Relaxed structures from a DFT study of interstitial O near the interface of amorphous HfO2 on amorphous In3GaZn2O8

They can include metastable forms and reference structures, such as a clean host or a free molecule. Learned potentials proposed many of the starting structures, and made any amorphous part.

A periodic cell (Ga10Hf40In30O161Zn20, charge -2), relaxed in r2SCAN:
261
Lattice="11 0 0 0 11 0 0 0 26.6804" pbc="T T T"
O 4.446 5.747 0.255
In 1.606 9.315 0.323
O 5.116 10.985 0.53
O 10.282 5.06 0.638
O 3.413 8.31 0.691
In 9.648 1.685 0.928
Ga 0.981 4.19 0.911
O 1.789 5.906 0.988
Zn 5.01 1.833 1.101
O 0.689 2.249 1.073
O 0.154 7.913 1.232
O 6.943 5.16 1.422
Zn 6.84 7.24 1.351
O 7.451 9.584 1.441
O 8.76 7.196 1.547
In 9.575 9.279 1.813
In 4.866 9.434 1.917
In 3.59 6.463 1.986
In 1.898 0.953 2.141
O 0.778 10.198 2.129
Zn 7.211 0.374 2.158
In 8.86 5.145 2.26
Zn 5.809 4.037 2.449
Ga 0.755 6.501 2.404
O 9.226 0.318 2.461
O 3.604 2.127 2.53
O 6.435 2.219 2.52
O 5.345 7.515 2.728
O 9.268 3.11 2.797
O 1.374 4.239 2.764
O 3.228 10.339 3.026
O 2.142 7.229 3.388
O 4.485 4.963 3.465
O 5.89 10.614 3.525
O 10.442 5.971 3.59
Zn 3.025 3.637 3.663
Zn 4.387 0.782 3.812
In 1.638 9.167 3.791
Zn 7.798 2.365 3.929
O 10.232 9.072 3.94
O 0.719 1.445 4.131
In 10.997 3.595 4.109
O 7.86 5.561 4.203
In 10.062 0.156 4.435
In 5.726 6.505 4.621
In 9.192 7.359 4.643
O 8.108 0.657 4.958
O 7.226 8.006 4.964
O 1.909 3.655 5.322
In 6.704 9.912 5.326
O 3.598 1.358 5.426
O 7.072 3.05 5.652
O 9.787 3.751 5.73
Ga 8.041 4.648 5.844
O 3.887 6.857 5.821
O 1.899 9.117 5.854
In 1.622 1.567 6.155
O 6.26 5.422 6.346
In 2.668 5.253 6.422
O 4.777 9.706 6.375
O 10.83 0.179 6.451
O 9.878 7.988 6.53
Ga 3.437 8.431 6.639
Ga 4.27 0.426 6.864
In 7.677 1.418 6.927
Zn 5.512 3.54 6.911
Zn 0.292 9.256 6.916
O 7.502 10.351 7.214
O 5.606 1.545 7.426
O 8.733 5.388 7.457
O 0.99 5.623 7.529
O 3.854 4.157 7.65
In 10.538 4.068 7.725
O 2.729 0.453 7.838
Ga 9.105 7.14 7.917
O 0.847 2.375 7.983
O 9.083 2.325 8.102
Zn 6.479 6.011 8.142
In 10.423 0.648 8.531
O 3.02 8.117 8.464
O 7.51 7.614 8.743
O 6.384 4.031 8.825
O 0.536 9.774 8.837
Zn 1.375 6.738 9.055
In 7.048 9.733 9.117
O 10.341 7.054 9.284
Zn 5.437 1.315 9.427
Zn 2.147 2.087 9.384
In 2.649 9.998 9.426
O 4.921 10.4 9.598
O 7.295 1.131 9.75
In 4.408 4.441 9.671
O 9.1 10.045 9.73
In 8.042 3.312 9.787
O 10.026 4.271 9.821
O 5.366 6.387 9.76
O 4.024 2.433 9.944
O 2.7 5.675 10.212
Ga 10.511 8.816 10.261
O 10.465 1.251 10.508
In 3.782 7.405 10.61
O 2.293 0.538 10.736
O 1.254 7.928 10.726
Ga 9.768 5.939 10.798
In 6.997 7.088 11.049
O 6.582 9.109 11.141
O 1.666 3.037 11.187
O 7.984 5.275 11.187
In 8.607 0.556 11.272
O 9.133 7.689 11.352
O 3.469 9.169 11.567
Ga 5.098 10.146 11.586
In 10.628 3.07 11.651
O 8.511 2.694 11.792
Zn 0.771 0.393 11.865
In 3.555 1.954 11.975
O 4.068 4.106 12.077
In 2.052 4.872 12.086
O 10.821 9.701 12.066
O 5.413 0.906 12.242
O 10.87 5.275 12.165
O 5.255 6.834 12.457
In 1.369 8.346 12.781
Zn 8.081 4.242 12.921
O 8.063 10.679 13.038
In 9.132 8.799 13.133
O 10.783 1.49 13.154
Ga 4.989 5.177 13.227
O 2.25 6.488 13.431
O 2.575 0.982 13.559
O 5.174 9.858 13.645
O 6.398 4.158 13.762
O 1.194 3.886 13.921
O 10.685 7.569 13.918
O 7.668 7.654 14
Zn 5.81 8.037 13.952
Hf 6.343 0.42 14.219
O 9.268 4.619 14.386
Hf 0.07 5.649 14.383
Zn 3.367 10.374 14.366
Zn 9.763 0.692 14.709
Hf 1.154 2.026 14.698
O 2.254 8.776 14.675
O 4.315 5.32 14.967
O 5.196 1.945 15.057
O 8.052 0.419 15.403
Hf 3.1 6.978 15.381
O 0.462 10.92 15.369
Zn 8.293 6.722 15.528
O 10.406 2.395 15.676
Hf 5.817 3.911 15.741
O 4.875 7.979 15.655
O 1.511 5.834 15.933
O 5.8 10.76 16.141
O 2.449 2.4 16.207
O 10.019 5.984 16.239
O 7.49 2.817 16.333
O 6.947 5.466 16.345
O 3.078 10.754 16.298
Hf 9.266 3.894 16.399
Hf 1.343 9.741 16.691
Hf 4.327 1.232 16.838
O 7.637 7.955 17.008
Hf 5.797 8.935 17.185
Hf 7.785 0.94 17.329
O 4.661 3.405 17.309
O 2.482 7.85 17.282
O 10.786 8.304 17.373
O 0.107 4.093 17.587
Hf 0.629 6.434 17.698
O 9.472 10.699 17.655
Hf 1.988 3.319 17.905
O 8.618 4.657 18.171
O 5.928 1.282 18.292
O 9.2 2.074 18.276
Hf 7.079 6.02 18.326
Hf 9.02 8.82 18.321
O 5.298 7.391 18.405
O 4.487 9.9 18.503
O 7.207 10.038 18.493
O 1.268 10.665 18.48
O 3.342 1.888 18.662
O 2.173 5.167 18.718
O 0.875 2.121 19.105
Hf 10.46 0.561 19.264
O 5.956 4.822 19.299
Hf 5.221 3.009 19.445
Hf 10.033 3.663 19.44
Hf 3.593 8.148 19.372
O 10.659 5.857 19.491
O 8.34 7.189 19.467
O 1.468 7.698 19.712
O 9.992 9.486 19.976
Hf 5.875 10.706 20.025
Hf 2.469 0.691 20.105
O 6.804 2.441 20.489
Hf 1.513 5.749 20.646
O 3.615 6.565 20.625
O 4.487 1.03 20.71
O 9.825 1.94 20.717
O 8.657 4.49 20.668
O 2.694 9.703 20.712
O 5.06 9.044 20.891
O 0.614 0.158 21.024
O 0.46 3.987 21.022
O 4.245 3.684 21.118
Hf 9.284 6.31 21.14
Hf 0.677 9.056 21.176
O 7.328 10.634 21.352
O 2.259 1.912 21.739
O 0.098 6.948 21.861
Hf 7.488 3.467 22.008
O 8.033 7.588 22.069
Hf 0.273 2.138 22.191
Hf 4.382 5.496 22.211
O 6.389 5.185 22.342
O 2.254 5.614 22.517
Hf 3.866 9.15 22.583
Hf 4.122 2.145 22.672
O 10.192 9.333 22.748
Hf 8.171 9.504 22.659
O 1.922 8.569 22.813
O 8.838 5.29 23.024
O 4.17 0.05 23.101
O 6.191 2.307 23.22
O 8.917 2.562 23.213
O 4.722 7.371 23.208
O 4.045 4.04 23.614
O 0.518 0.668 23.826
O 0.448 3.293 23.81
Hf 7.271 6.543 23.773
Hf 1.329 6.843 23.819
O 7.162 8.62 24.209
O 8.616 10.848 24.253
O 3.187 1.834 24.577
Hf 9.713 4.153 24.579
Hf 7.574 1.68 24.662
Hf 10.5 10.112 24.685
O 10.904 5.873 24.828
O 3.766 9.213 24.802
O 6.136 0.195 24.909
O 5.742 5.829 24.912
O 2.828 6.283 24.99
Hf 4.127 0.133 25.262
O 7.825 3.581 25.306
O 0.598 8.381 25.261
O 8.396 6.276 25.43
Hf 1.101 1.792 25.489
Hf 4.474 7.393 25.525
Hf 3.727 4.332 25.558
O 10.16 2.565 25.788
Hf 7.275 9.84 26.044
O 1.986 3.616 26.131
O 9.207 8.995 26.114
O 10.948 0.113 26.333
Zn 6.576 4.637 26.283
Hf 10.022 7.003 26.341
O 5.109 3.16 26.436
O 2.461 0.297 26.555
O 7.897 0.902 26.645
O 5.994 8.278 26.577

A periodic cell (Ga10Hf40In30O161Zn20, charge -2), relaxed in r2SCAN:
261
Lattice="11 0 0 0 11 0 0 0 26.6804" pbc="T T T"
O 7.985 1.04 -0.001
O 5.186 3.522 0.074
O 4.256 5.938 0.3
In 1.78 9.19 0.3
O 4.184 0.217 0.53
Ga 0.993 4.26 0.518
O 3.619 8.404 0.728
In 9.68 1.978 0.944
O 10.422 5.528 0.89
Zn 4.646 1.981 1.029
O 0.307 7.873 1.166
O 6.881 9.898 1.295
O 7.021 5.507 1.377
Zn 6.887 7.595 1.6
In 9.823 9.434 1.804
O 0.853 10.336 1.844
O 0.502 2.823 1.938
Zn 7.207 0.657 1.981
Zn 5.746 4.173 1.994
O 1.955 5.141 1.96
In 4.81 9.762 2.026
In 3.662 6.653 2.134
In 8.821 5.324 2.349
O 8.709 7.659 2.303
O 9.214 0.374 2.408
In 1.737 1.155 2.366
O 6.266 2.322 2.442
Ga 0.691 6.477 2.371
O 3.458 2.291 2.616
O 9.012 3.237 2.761
O 5.323 7.788 2.845
O 2.06 7.42 3.246
O 3.107 10.557 3.164
Zn 2.999 4.01 3.338
O 4.645 5.11 3.34
O 10.513 5.866 3.649
O 5.779 10.871 3.607
In 1.584 9.308 3.804
Zn 4.308 1.056 3.921
Zn 7.533 2.482 3.907
In 10.921 3.599 3.955
O 10.407 9.235 3.96
O 0.637 1.397 4.274
O 7.872 5.672 4.274
In 9.889 0.237 4.489
In 9.138 7.512 4.503
In 5.753 6.583 4.646
O 1.813 4.029 4.834
O 7.976 0.771 4.938
O 7.195 8.121 5.033
In 6.59 10.007 5.319
O 3.458 1.441 5.571
O 7.001 3.135 5.68
O 9.763 3.7 5.666
O 3.801 6.929 5.683
Ga 8.056 4.685 5.856
O 1.853 9.291 5.86
In 1.501 1.252 6.252
In 2.578 5.305 6.276
O 6.25 5.514 6.373
O 4.722 9.75 6.398
O 10.649 0.102 6.5
O 9.852 7.928 6.46
Ga 3.368 8.474 6.585
Ga 4.212 0.448 6.942
In 7.609 1.481 6.937
Zn 5.455 3.615 6.876
Zn 0.231 9.193 6.925
O 7.465 10.406 7.203
O 5.548 1.594 7.431
O 3.782 4.238 7.538
O 8.746 5.322 7.488
O 0.975 5.57 7.514
In 10.536 4.015 7.676
O 2.683 0.346 7.937
O 0.82 2.308 7.948
Ga 9.11 7.082 7.876
O 9.053 2.342 8.095
Zn 6.361 6.071 8.171
O 2.892 8.078 8.331
In 10.285 0.59 8.556
O 7.515 7.587 8.732
O 6.314 4.082 8.818
O 0.459 9.757 8.828
Zn 1.447 6.751 9
In 7 9.698 9.075
O 10.358 7.044 9.255
Zn 5.411 1.325 9.433
Zn 2.114 1.947 9.364
In 2.603 9.807 9.514
In 4.307 4.462 9.577
O 4.952 10.396 9.598
O 7.272 1.213 9.734
O 9.029 10.039 9.732
In 8.001 3.361 9.764
O 10.034 4.245 9.807
O 5.276 6.427 9.831
O 3.972 2.442 9.9
O 2.643 5.655 10.242
Ga 10.477 8.801 10.235
O 10.422 1.206 10.515
O 2.297 0.45 10.748
O 1.294 8.021 10.688
Ga 9.789 5.912 10.763
In 7.009 7.073 10.99
In 3.769 7.197 11.101
O 1.643 2.96 11.189
O 7.994 5.26 11.17
O 6.628 9.096 11.154
In 8.525 0.562 11.262
O 9.151 7.66 11.336
In 10.598 3.034 11.607
O 3.524 9.152 11.594
Ga 5.135 10.128 11.566
Zn 0.75 0.379 11.848
O 8.492 2.692 11.778
In 3.556 1.916 11.938
O 4.059 4.074 12.087
In 2.027 4.787 12.105
O 10.792 9.689 12.068
O 5.424 0.884 12.242
O 10.867 5.25 12.164
O 5.403 6.759 12.545
In 1.348 8.347 12.767
Zn 8.042 4.216 12.907
O 8.068 10.683 13.047
In 9.139 8.787 13.113
O 10.807 1.488 13.153
O 2.59 6.585 13.161
Ga 4.989 5.096 13.268
O 2.607 0.981 13.563
O 5.215 9.836 13.666
O 6.392 4.074 13.802
O 1.217 3.902 13.941
O 10.723 7.505 13.871
Zn 5.881 8.032 14.001
O 7.736 7.689 14.086
Hf 6.368 0.4 14.236
Zn 3.391 10.361 14.329
O 9.22 4.563 14.394
Hf 10.985 5.586 14.374
O 2.263 8.759 14.638
Zn 9.793 0.673 14.691
Hf 1.184 2.008 14.694
O 4.316 5.279 14.999
O 5.209 1.902 15.103
Hf 3.143 6.985 15.336
O 8.092 0.403 15.411
O 0.495 10.901 15.368
Zn 8.305 6.712 15.593
O 10.433 2.382 15.659
O 4.912 7.958 15.684
Hf 5.815 3.872 15.788
O 1.502 5.883 15.803
O 2.465 2.341 16.22
O 10.019 5.937 16.238
O 5.864 10.725 16.172
O 3.128 10.695 16.274
O 7.495 2.786 16.361
Hf 9.274 3.841 16.41
O 6.948 5.438 16.367
Hf 1.389 9.697 16.671
Hf 4.358 1.167 16.87
O 7.664 7.924 17.07
O 2.488 7.801 17.214
Hf 5.825 8.918 17.224
Hf 7.819 0.901 17.336
O 4.629 3.381 17.342
O 10.815 8.261 17.388
O 0.185 4.087 17.56
Hf 0.702 6.404 17.661
O 9.508 10.646 17.682
Hf 2.062 3.289 17.91
O 9.266 2.054 18.221
O 8.657 4.631 18.177
O 5.973 1.265 18.31
Hf 7.102 5.985 18.344
O 5.325 7.347 18.433
Hf 9.076 8.771 18.377
O 4.507 9.895 18.511
O 7.255 10.011 18.528
O 1.335 10.63 18.459
O 3.38 1.834 18.676
O 2.255 5.158 18.715
O 0.914 2.101 19.095
Hf 10.537 0.514 19.234
O 6.002 4.761 19.3
Hf 10.08 3.639 19.401
Hf 5.223 2.979 19.498
O 10.72 5.847 19.457
O 8.368 7.136 19.492
Hf 3.694 8.112 19.453
O 1.577 7.679 19.709
O 10.053 9.42 20.048
Hf 2.551 0.6 20.094
Hf 5.984 10.717 20.062
O 6.829 2.387 20.508
O 4.552 1.016 20.711
O 9.856 1.877 20.672
O 8.725 4.435 20.68
Hf 1.575 5.74 20.651
O 5.164 9.03 20.823
O 2.778 9.65 20.777
O 3.661 6.626 20.854
O 0.691 0.118 20.984
O 0.48 3.967 20.976
Hf 9.357 6.285 21.117
O 4.324 3.681 21.217
Hf 0.802 8.977 21.261
O 7.422 10.639 21.405
O 2.333 1.881 21.678
O 0.159 6.942 21.809
Hf 0.348 2.104 22.036
Hf 7.487 3.472 21.997
O 8.216 7.64 22.065
O 6.374 5.131 22.362
O 2.176 5.381 22.526
Hf 4.373 5.519 22.513
Hf 4.052 8.998 22.579
Hf 4.187 2.113 22.655
Hf 8.42 9.548 22.654
O 2.112 8.342 22.83
O 10.423 9.379 22.891
O 8.764 5.277 23
O 4.3 10.931 23.044
O 5.301 7.422 23.062
O 8.922 2.574 23.242
O 6.239 2.257 23.268
O 0.462 0.748 23.622
Hf 7.254 6.625 23.692
O 0.479 3.264 23.758
O 4.093 3.897 23.768
Hf 1.52 6.624 23.962
O 7.424 8.695 24.188
O 8.728 10.893 24.326
O 3.15 1.696 24.444
Hf 9.729 4.157 24.445
O 3.477 6.321 24.402
O 10.718 5.963 24.563
Hf 7.588 1.646 24.685
O 3.995 9.048 24.743
Hf 10.812 10.236 24.766
O 5.862 5.768 24.961
Hf 4.003 0.007 25.148
O 6.106 0.184 25.158
Hf 1.161 1.92 25.211
O 0.665 8.286 25.248
O 8.058 3.48 25.46
O 8.417 6.336 25.481
O 1.905 10.691 25.525
Hf 3.654 4.449 25.666
Hf 4.731 7.399 25.665
O 1.771 5.395 25.83
Hf 7.433 9.84 25.969
O 10.676 3.29 26.145
O 10.78 0.738 26.213
Zn 6.917 4.812 26.247
Hf 10.141 7.048 26.167
O 9.408 9.134 26.332
O 6.398 8.114 26.433
O 2.369 3.015 26.535

A periodic cell (Ga10Hf40In30O161Zn20), relaxed in r2SCAN:
261
Lattice="11 0 0 0 11 0 0 0 26.6804" pbc="T T T"
In 1.262 9.617 0.211
O 4.415 5.464 0.283
O 3.103 7.637 0.363
O 5.039 0.072 0.572
Ga 0.822 4.089 0.753
O 3.156 9.004 0.85
O 10.548 5.456 0.895
In 9.611 1.792 0.964
Zn 5.037 1.957 1.056
O 0.219 7.97 1.174
Zn 6.807 7.363 1.414
O 6.955 5.282 1.461
O 8.751 7.31 1.533
O 7.319 9.623 1.472
In 9.473 9.339 1.845
O 0.536 2.65 1.936
O 1.907 5.044 2.014
In 3.67 6.369 2.031
In 4.863 9.59 2.062
O 0.625 10.384 2.082
Zn 7.164 0.455 2.151
In 1.884 1.055 2.176
In 8.861 5.282 2.312
Ga 0.709 6.522 2.336
O 3.598 2.264 2.441
O 9.15 0.392 2.477
O 6.401 2.29 2.509
Zn 5.931 4.123 2.563
O 5.271 7.618 2.729
O 9.109 3.219 2.758
O 3.146 10.542 3.092
O 2.133 7.363 3.178
Zn 2.993 3.842 3.375
O 4.589 5.032 3.531
O 10.501 5.943 3.624
O 5.827 10.787 3.579
In 1.574 9.249 3.667
Zn 4.325 0.983 3.871
O 10.202 9.079 3.899
Zn 7.75 2.405 3.968
In 10.952 3.493 3.984
O 7.876 5.642 4.237
O 0.673 1.383 4.275
In 9.979 0.139 4.482
In 5.722 6.62 4.667
In 9.209 7.371 4.686
O 7.239 8.122 4.829
O 1.819 3.97 4.858
O 8.054 0.717 4.985
In 6.66 9.979 5.339
O 3.511 1.46 5.507
O 7.023 3.111 5.668
O 9.765 3.714 5.655
O 3.815 6.943 5.686
O 1.821 9.258 5.737
Ga 8.05 4.674 5.86
In 1.537 1.278 6.223
In 2.599 5.307 6.256
O 4.728 9.752 6.316
O 6.288 5.536 6.363
O 10.692 0.082 6.502
Ga 3.341 8.506 6.528
O 9.861 7.964 6.562
Ga 4.241 0.454 6.888
Zn 5.472 3.603 6.867
In 7.626 1.458 6.971
Zn 0.301 9.2 6.954
O 7.459 10.376 7.225
O 5.562 1.59 7.424
O 3.808 4.253 7.522
O 8.779 5.34 7.467
O 0.991 5.579 7.489
In 10.557 4.021 7.673
O 2.71 0.338 7.878
O 0.847 2.312 7.939
Ga 9.124 7.078 7.952
O 9.079 2.348 8.092
Zn 6.36 6.073 8.179
O 2.856 8.117 8.275
In 10.323 0.598 8.549
O 6.326 4.093 8.803
O 7.516 7.578 8.762
O 0.491 9.773 8.851
Zn 1.463 6.759 8.987
In 7.013 9.695 9.107
O 10.397 7.043 9.292
Zn 5.406 1.321 9.425
Zn 2.13 1.967 9.362
In 2.635 9.829 9.502
In 4.311 4.474 9.571
O 4.949 10.392 9.605
O 7.276 1.214 9.705
O 9.05 10.041 9.734
In 8.011 3.375 9.753
O 10.042 4.262 9.804
O 5.273 6.437 9.838
O 3.983 2.455 9.902
O 2.646 5.665 10.243
Ga 10.508 8.815 10.255
O 10.436 1.215 10.51
O 2.314 0.471 10.741
O 1.325 8.029 10.711
Ga 9.8 5.926 10.784
In 7.007 7.08 11.013
In 3.76 7.22 11.097
In 8.53 0.576 11.241
O 1.656 2.972 11.206
O 8.002 5.272 11.168
O 6.63 9.107 11.173
O 9.158 7.676 11.343
In 10.607 3.046 11.584
O 3.524 9.169 11.618
Ga 5.134 10.137 11.576
Zn 0.76 0.396 11.838
O 8.5 2.701 11.764
In 3.564 1.925 11.948
O 4.058 4.085 12.097
In 2.035 4.806 12.114
O 10.808 9.708 12.083
O 5.433 0.892 12.245
O 10.876 5.259 12.179
O 5.391 6.785 12.555
In 1.36 8.373 12.791
Zn 8.059 4.225 12.893
O 8.068 10.711 13.033
In 9.133 8.811 13.108
O 10.825 1.517 13.154
O 2.589 6.606 13.206
Ga 4.996 5.116 13.257
O 2.625 1.003 13.602
O 5.204 9.852 13.687
O 6.406 4.099 13.787
O 10.718 7.528 13.879
O 1.23 3.942 13.968
Zn 5.865 8.049 14.029
O 7.722 7.711 14.071
Hf 6.373 0.4 14.226
O 9.21 4.607 14.395
Hf 10.983 5.611 14.37
Zn 3.388 10.372 14.384
Zn 9.785 0.72 14.666
Hf 1.181 2.044 14.694
O 2.24 8.781 14.703
O 4.336 5.298 15.002
O 5.209 1.924 15.078
Hf 3.159 6.987 15.337
O 8.107 0.359 15.403
O 0.511 10.974 15.39
Zn 8.285 6.725 15.564
O 10.412 2.417 15.669
O 4.895 7.995 15.716
Hf 5.837 3.882 15.754
O 1.493 5.935 15.829
O 2.462 2.369 16.243
O 5.849 10.746 16.19
O 7.502 2.767 16.341
O 9.996 5.951 16.254
Hf 9.241 3.874 16.406
O 6.995 5.412 16.37
O 3.149 10.683 16.366
Hf 1.339 9.743 16.676
Hf 4.356 1.214 16.829
O 7.644 7.923 17.06
Hf 7.838 0.887 17.312
O 4.681 3.4 17.347
O 2.528 7.814 17.306
O 10.826 8.261 17.328
Hf 5.844 8.946 17.283
O 0.131 4.093 17.581
Hf 0.615 6.369 17.647
O 9.566 10.662 17.665
Hf 1.993 3.263 17.942
O 8.637 4.614 18.209
O 5.963 1.27 18.282
O 9.201 2.021 18.335
Hf 7.084 5.991 18.348
Hf 9.083 8.789 18.321
O 5.302 7.297 18.391
O 7.283 10.047 18.493
O 1.368 10.597 18.513
O 3.372 1.837 18.683
O 2.185 5.165 18.689
O 4.629 9.779 18.772
O 0.847 2.067 19.086
Hf 3.498 8.05 19.191
Hf 10.476 0.494 19.326
Hf 5.218 2.967 19.413
Hf 10.055 3.637 19.435
O 6.072 4.732 19.398
O 10.663 5.844 19.501
O 8.34 7.162 19.476
O 1.455 7.69 19.742
O 10.14 9.37 19.928
Hf 2.596 0.533 20.085
Hf 6.225 10.973 20.142
O 6.791 2.208 20.496
Hf 1.525 5.751 20.617
O 3.674 6.596 20.576
O 8.717 4.446 20.741
O 4.542 1.006 20.763
O 9.876 1.934 20.777
O 2.945 9.561 20.766
O 0.729 0.084 21.026
O 0.534 3.969 20.99
O 7.986 10.819 21.015
O 4.261 3.668 21.066
Hf 9.289 6.324 21.147
Hf 0.709 9 21.249
O 2.312 1.893 21.637
O 5.825 9.601 21.689
O 0.106 6.939 21.896
Hf 7.474 3.384 21.953
Hf 0.383 2.133 22.086
Hf 4.424 5.476 22.128
O 8.001 7.603 22.062
O 6.439 5.122 22.35
O 2.29 5.622 22.471
Hf 7.882 9.566 22.532
Hf 4.105 2.137 22.639
Hf 4.001 9.186 22.649
O 10.043 9.367 22.713
O 1.982 8.531 22.861
O 8.911 5.38 23.065
O 3.959 0.096 23.201
O 6.133 2.285 23.189
O 4.789 7.303 23.197
O 8.747 2.652 23.37
O 4.054 4.04 23.53
O 0.508 0.665 23.722
O 0.373 3.243 23.799
Hf 7.292 6.552 23.765
Hf 1.384 6.812 23.818
O 8.416 10.923 24.168
O 7.139 8.572 24.296
Hf 10.296 10.216 24.531
O 3.179 1.939 24.598
Hf 9.672 4.214 24.576
Hf 7.356 1.77 24.78
O 3.849 9.164 24.808
O 6.019 0.17 24.939
O 5.816 5.743 24.939
O 10.956 5.886 24.919
O 2.862 6.12 24.954
O 0.458 8.502 25.189
Hf 4.038 0.117 25.334
Hf 1.117 1.858 25.296
Hf 4.509 7.266 25.446
Hf 3.825 4.139 25.502
O 8.432 6.234 25.456
O 8.042 3.524 25.618
Hf 7.163 9.831 26.05
O 5.391 2.938 26.11
O 10.826 0.4 26.2
O 10.574 3.05 26.212
O 9.167 9.142 26.165
O 2.106 3.504 26.276
Hf 10.007 7.144 26.303
Zn 6.654 4.659 26.352
O 2.33 0.498 26.549
O 5.849 8.273 26.628
O 7.888 0.914 26.658
